Calculated properties

Crystal & Symmetry & Functional & Result \\
\hline
tetragonal intermetallic YMg$_{2}$Pd$_{2}$ & No. 139 & r²SCAN & Re(ε) at 633 nm -12; ε″(633 nm) 8.3 \\
monoclinic intermetallic Pt$_{2}$Ag$_{3}$ & No. 6 & r²SCAN & closest Pt–Pt contact distance 2.75 angstrom; closest Ag–Ag contact distance 2.76 angstrom \\